According to r²SCAN+rVV10, SrLaInS4 (strontium lanthanum indium sulfide) (Pnma) has an E_coh of 4.90 eV/atom.